Relaxed structures from a DFT study of interstitial H in amorphous In-Al-Zn oxide (In:Al:Zn = 3:1:2)

They can include metastable forms and reference structures, such as a clean host or a free molecule. Learned potentials proposed many of the starting structures, and made any amorphous part.

A periodic cell (Al11HIn33O88Zn22, charge -1), relaxed in HSE06:
155
Lattice="12.4823 0 0 0 12.4823 0 0 0 12.4823" pbc="T T T"
O 0.7 0.622 0.016
O 7.933 4.163 0.045
O 4.909 4.512 0.11
O 2.073 5.385 0.053
O 1.222 9.135 0.059
O 0.107 3.107 0.21
Al 7.179 8.743 0.236
In 4.13 9.713 0.336
O 10.989 11.499 0.42
O 6.845 7.048 0.459
In 0.689 11.083 0.5
O 2.925 2.365 0.604
In -0.001 5.132 0.628
In 8.718 6.077 0.684
In 4.056 0.606 0.911
Zn 9.406 3.189 0.911
O 6.143 10.024 0.876
O 2.962 11.332 0.919
Al 1.209 1.979 0.985
Zn 10.413 9.722 0.995
O 10.489 4.848 1.228
In 2.08 7.507 1.162
O 8.65 8.876 1.157
Al 9.859 0.182 1.341
Zn 6.404 3.912 1.252
O 8.002 0.612 1.356
In 3.29 4.387 1.383
O 0.052 7.057 1.407
Zn 7.316 11.219 1.922
H 6.114 2.419 2.001
O 10.858 1.218 2.378
O 3.275 9.025 2.361
O 9.291 11.264 2.412
O 3.059 6.227 2.57
O 1.145 1.609 2.666
O 9.077 6.749 2.679
O 0.687 11.065 2.686
O 8.981 3.206 2.841
O 0.481 4.576 2.756
O 10.8 8.802 2.802
O 6.619 4.881 2.948
Al 9.032 8.53 2.856
O 3.873 0.288 3.003
In 11.237 3.336 3.025
In 11.309 6.606 2.997
In 2.739 10.897 3.128
In 7.611 1.636 3.165
O 3.339 3.465 3.229
O 6.803 12.058 3.633
In 12.222 0.371 3.702
Zn 3.853 7.719 3.672
Zn 2.643 1.699 3.915
Zn 5.243 3.908 3.855
Zn 12.02 9.844 3.872
In 8.415 5.019 4.014
O 8.183 9.331 4.119
O 10.553 5.002 4.213
In 2.134 5.094 4.186
In 8.856 11.419 4.494
O 6.206 2.271 4.638
In 5.126 0.309 4.722
O 12.376 6.976 4.7
O 11.042 11.374 4.707
O 11.587 2.256 4.763
O 8.525 1.092 5.065
O 4.218 4.957 5.089
O 5.166 8.163 5.054
O 3.431 10.912 5.105
O 1.226 0.564 5.237
O 2.591 7.133 5.205
Zn 7.159 8.181 5.276
O 0.872 9.6 5.312
O 8.047 6.496 5.466
Al 1.052 7.886 5.623
O 3.741 1.68 5.659
Zn 9.939 2.22 5.744
Zn 11.658 5.37 5.744
O 8.496 3.708 5.868
O 0.942 4.417 5.874
Al 7.263 2.44 6.106
Zn 1.664 11.321 6.119
In 0.551 2.337 6.239
Zn 4.222 3.481 6.434
In 4.391 6.598 6.355
In 4.766 9.857 6.387
O 5.628 11.761 6.445
Zn 11.184 10.666 6.534
O 9.044 11.094 6.6
O 10.724 8.821 6.871
O 6.886 9.266 7.029
O 5.997 3.151 7.177
O 0.665 7.238 7.228
In 8.26 5.566 7.262
O 11.057 2.043 7.418
O 10.737 5.81 7.446
Zn 8.918 9.229 7.447
Zn 3.472 0.906 7.456
O 3.414 5.005 7.525
In 7.373 11.866 7.486
O 7.737 1.457 7.62
Zn 1.56 5.524 7.594
O 6.045 6.088 7.617
Al 11.443 7.464 7.643
O 0.131 11.48 7.572
O 2.001 2.274 7.719
O 4.309 8.402 7.863
O 2.97 11.547 8.136
Zn 11.903 0.541 8.46
O 8.428 7.47 8.482
In 6.38 7.934 8.599
O 4.993 1.137 8.772
Al 6.318 2.36 8.768
O 8.444 4.215 8.756
In 9.417 2.28 8.85
Zn 1.314 10.614 8.925
O 0.658 4.538 9.085
Al 1.465 2.967 9.209
In 4.667 5.289 9.151
O 6.573 11.24 9.303
O 11.269 7.509 9.393
O 9.25 10.126 9.375
In 11.172 5.33 9.648
O 1.556 8.852 9.572
In 4.499 11.798 9.68
O 10.478 0.597 9.817
O 0.49 1.656 9.823
O 2.842 6.242 9.849
O 5.491 3.585 9.856
In 3.48 8.226 9.989
O 7.639 2.075 10.087
O 5.384 7.012 10.181
O 10.462 3.509 10.337
In 9.382 8.053 10.285
Al 7.793 10.551 10.318
O 2.558 3.581 10.431
O 0.287 11.222 10.588
Zn 8.38 4.358 10.652
Al 1.769 5.221 10.734
O 4.264 10.04 10.738
Zn 1.553 0.276 10.752
In 10.588 11.197 10.78
In 0.14 8.261 10.949
O 3.392 0.552 11.007
O 7.481 8.958 10.988
O 0.143 6.035 11.112
O 9.388 6.152 11.145
In 4.255 2.573 11.169
In 11.496 1.926 11.331
O 8.451 11.606 11.509
O 10.773 9.123 11.557
In 7.668 1.03 11.824
Zn 5.221 6.42 12.11
O 5.605 1.289 12.233
O 3.742 7.747 12.307
O 9.801 1.545 12.458

A periodic cell (Al11HIn33O88Zn22, charge -1), relaxed in r2SCAN:
155
Lattice="12.4823 0 0 0 12.4823 0 0 0 12.4823" pbc="T T T"
O 0.788 0.642 0.022
O 7.904 4.176 0.002
O 4.831 4.577 0.115
O 1.305 9.197 0.059
O 0.16 3.109 0.186
O 2.119 5.458 0.175
Al 7.205 8.688 0.218
In 4.14 9.783 0.385
O 11.001 11.502 0.444
In 12.444 5.135 0.548
O 6.852 6.991 0.467
In 0.735 11.127 0.507
In 8.776 6.095 0.671
O 3.013 2.374 0.761
Zn 9.321 3.146 0.902
O 6.186 9.947 0.883
Al 1.272 1.998 1.013
Zn 10.466 9.7 0.996
O 3.151 11.488 1.014
O 8.726 8.769 1.095
Zn 6.391 4.229 1.23
O 10.462 4.79 1.198
In 2.076 7.547 1.181
Al 9.817 0.186 1.309
O 7.989 0.692 1.317
O 12.465 7.108 1.273
In 4.55 0.622 1.401
In 3.329 4.417 1.544
Zn 7.273 11.239 1.868
O 5.671 2.433 1.971
O 10.815 1.192 2.365
O 3.237 9.059 2.404
O 9.192 11.242 2.358
O 3.033 6.299 2.626
O 0.987 1.878 2.729
H 5.141 2.688 2.74
O 0.356 4.679 2.673
O 9.081 6.723 2.697
O 0.675 11.114 2.676
O 8.878 3.214 2.817
Al 9.044 8.503 2.83
O 10.817 8.8 2.842
O 6.055 12.327 2.948
In 11.213 3.29 2.993
O 6.528 4.889 3.02
In 11.332 6.576 2.952
In 7.48 1.631 3.143
O 3.487 0.491 3.221
In 2.726 10.961 3.158
O 3.319 3.721 3.567
In 12.209 0.404 3.709
Zn 3.84 7.805 3.742
Zn 12.123 9.8 3.871
In 8.406 5.01 4.014
Zn 2.456 1.897 4.08
In 1.797 5.295 4.127
O 8.178 9.342 4.073
O 10.556 5.009 4.208
Zn 5.214 4.275 4.28
In 9.047 11.274 4.497
O 0.15 6.87 4.558
O 6.164 2.311 4.729
O 11.153 11.306 4.714
In 4.957 0.321 4.756
O 8.547 0.801 4.756
O 11.466 2.248 4.781
O 5.198 8.18 5.093
O 3.454 10.947 5.141
O 1.159 0.608 5.293
O 2.715 7.011 5.274
Zn 7.193 8.232 5.314
O 0.991 9.556 5.272
O 8.037 6.51 5.454
Al 1.182 7.851 5.618
Zn 9.765 2.025 5.675
O 3.667 1.661 5.778
O 8.468 3.681 5.823
O 0.883 4.392 5.846
Zn 11.613 5.303 5.767
In 4.798 6.168 5.948
O 5.928 11.578 6.065
Al 7.098 2.647 6.208
Zn 1.721 11.35 6.161
In 0.414 2.356 6.325
In 4.777 9.855 6.443
Zn 4.046 3.312 6.61
Zn 11.21 10.688 6.595
O 9.148 11.136 6.655
O 10.745 8.822 6.818
O 6.997 9.254 7.025
O 0.667 7.213 7.181
O 5.904 3.276 7.329
In 8.341 5.649 7.29
O 7.806 1.514 7.435
O 10.95 1.952 7.37
O 3.476 4.988 7.356
O 10.682 5.86 7.389
In 7.376 11.931 7.438
Zn 8.953 9.26 7.464
Zn 3.341 0.856 7.601
Zn 1.633 5.534 7.573
O 6.104 6.128 7.632
Al 11.464 7.484 7.623
O 0.165 11.473 7.601
O 2.011 2.313 7.739
O 2.999 11.439 8.022
O 4.454 8.666 8.111
Zn 11.828 0.499 8.458
O 5.191 0.906 8.451
O 8.475 7.476 8.512
In 6.41 7.986 8.641
O 0.504 4.428 8.749
Al 6.2 2.323 8.833
In 9.372 2.286 8.821
O 8.404 4.232 8.758
Zn 1.381 10.599 8.93
In 4.721 5.268 9.068
Al 1.394 2.988 9.222
O 6.632 11.193 9.258
O 11.327 7.501 9.377
O 9.313 10.103 9.402
In 11.251 5.306 9.577
O 1.585 8.83 9.562
In 4.568 11.822 9.707
O 10.417 0.586 9.812
O 0.386 1.67 9.778
O 2.873 6.22 9.766
O 5.246 3.442 9.881
O 7.571 1.99 9.998
In 3.536 8.26 10.013
O 5.419 6.942 10.196
O 10.429 3.535 10.327
In 9.443 8.053 10.294
Al 7.828 10.526 10.31
O 3.219 0.824 10.365
O 2.379 3.631 10.52
Zn 8.473 4.438 10.645
O 0.3 11.203 10.598
Zn 1.494 0.274 10.691
O 4.222 10.134 10.802
In 10.605 11.205 10.8
Al 1.936 5.304 10.888
O 0.255 5.983 11.032
In 0.186 8.272 10.963
O 7.488 8.921 10.963
O 9.483 6.156 11.158
In 11.48 1.961 11.33
In 4.073 2.526 11.332
O 8.449 11.565 11.545
O 10.829 9.114 11.579
In 7.596 0.986 11.769
O 5.473 0.952 12.009
Zn 5.198 6.447 12.089
O 3.753 7.797 12.296
O 9.787 1.54 12.419

A periodic cell (Al11HIn33O88Zn22, charge -1), relaxed in HSE06:
155
Lattice="12.4823 0 0 0 12.4823 0 0 0 12.4823" pbc="T T T"
O 7.91 4.196 0.004
O 0.831 0.616 0.063
O 1.248 9.2 0.075
O 0.157 3.091 0.188
O 4.829 4.62 0.153
O 2.105 5.453 0.169
Al 7.218 8.691 0.206
In 4.171 9.793 0.372
O 10.991 11.521 0.42
O 6.858 7.003 0.453
In 0.693 11.12 0.512
In 12.455 5.119 0.565
In 8.776 6.107 0.67
O 3.009 2.393 0.768
Zn 9.317 3.167 0.91
O 6.203 9.944 0.875
Al 1.275 1.993 1.026
Zn 10.428 9.73 0.985
O 3.242 11.488 1.042
O 8.734 8.745 1.086
Zn 6.39 4.229 1.23
O 10.466 4.807 1.188
In 2.072 7.562 1.177
Al 9.819 0.205 1.302
O 7.998 0.7 1.312
O 0.006 7.077 1.306
In 4.585 0.638 1.423
In 3.315 4.426 1.535
Zn 7.277 11.248 1.863
O 5.683 2.445 2.015
O 10.842 1.192 2.35
O 9.205 11.231 2.324
O 3.227 9.056 2.401
O 2.997 6.297 2.62
O 1.006 1.864 2.739
O 0.34 4.64 2.683
O 9.091 6.713 2.694
O 0.708 11.116 2.672
H 5.153 2.69 2.781
O 8.891 3.205 2.825
Al 9.059 8.487 2.816
O 10.824 8.793 2.83
In 11.327 6.564 2.95
In 11.195 3.278 3.017
O 6.562 4.898 3.022
O 6.074 12.334 2.96
In 2.761 10.97 3.138
O 3.522 0.493 3.239
In 7.496 1.623 3.152
O 3.32 3.742 3.553
In 12.226 0.402 3.702
Zn 3.813 7.794 3.738
Zn 12.149 9.794 3.849
In 8.417 4.995 4.027
O 8.185 9.326 4.047
Zn 2.477 1.899 4.075
In 1.779 5.282 4.114
O 10.553 5.007 4.203
Zn 5.222 4.322 4.25
In 9.081 11.243 4.46
O 0.142 6.848 4.556
O 8.59 0.753 4.698
O 11.172 11.295 4.689
In 4.976 0.337 4.771
O 11.455 2.22 4.782
O 6.196 2.276 4.761
O 5.186 8.148 5.086
O 3.457 10.92 5.128
O 1.162 0.605 5.29
O 2.699 6.981 5.278
Zn 7.19 8.204 5.278
O 0.981 9.528 5.282
O 8.031 6.483 5.468
Al 1.169 7.828 5.619
Zn 9.757 1.969 5.701
O 3.678 1.683 5.787
O 8.48 3.673 5.818
O 0.87 4.371 5.836
Zn 11.604 5.307 5.767
In 4.771 6.161 5.971
O 5.895 11.596 6.107
Al 7.135 2.626 6.229
Zn 1.722 11.337 6.154
In 0.399 2.336 6.314
In 4.801 9.835 6.404
Zn 4.14 3.334 6.581
Zn 11.214 10.663 6.574
O 9.141 11.094 6.61
O 10.743 8.801 6.823
O 6.988 9.222 6.989
O 0.659 7.19 7.179
In 8.331 5.649 7.302
O 7.931 1.462 7.356
O 10.971 1.96 7.386
O 5.962 3.246 7.364
O 3.48 4.965 7.383
O 10.68 5.853 7.401
In 7.407 11.918 7.41
Zn 1.62 5.489 7.531
Zn 8.946 9.243 7.453
Zn 3.317 0.886 7.595
O 6.072 6.124 7.645
Al 11.463 7.472 7.628
O 0.138 11.475 7.596
O 1.943 2.289 7.751
O 2.959 11.472 8.034
O 4.454 8.71 8.108
Zn 11.834 0.509 8.48
O 5.159 0.933 8.476
O 8.449 7.477 8.519
In 6.389 7.986 8.615
In 9.364 2.295 8.812
O 8.413 4.24 8.759
O 0.519 4.455 8.791
Al 6.141 2.341 8.895
Zn 1.34 10.604 8.931
In 4.69 5.291 9.098
Al 1.375 2.991 9.232
O 6.63 11.196 9.217
O 11.317 7.497 9.38
O 9.306 10.117 9.388
In 11.26 5.319 9.584
O 1.575 8.842 9.587
In 4.536 11.788 9.639
O 10.406 0.61 9.821
O 0.379 1.681 9.82
O 2.874 6.234 9.8
O 5.212 3.473 9.915
O 7.553 1.975 9.968
In 3.527 8.276 10.007
O 5.402 6.975 10.188
O 10.428 3.556 10.313
In 9.434 8.071 10.284
Al 7.817 10.54 10.286
O 3.242 0.781 10.413
O 2.376 3.627 10.521
Zn 8.493 4.474 10.645
O 0.276 11.232 10.587
Zn 1.492 0.294 10.722
O 4.231 10.135 10.789
In 10.591 11.222 10.784
Al 1.913 5.3 10.882
In 0.17 8.275 10.964
O 7.5 8.941 10.959
O 0.238 5.995 11.053
O 9.47 6.189 11.164
In 11.456 1.992 11.327
In 4.046 2.502 11.339
O 8.432 11.589 11.511
O 10.819 9.133 11.557
In 7.599 1.001 11.763
O 5.501 1.038 12.06
Zn 5.186 6.477 12.094
O 3.734 7.827 12.299
O 9.779 1.562 12.417
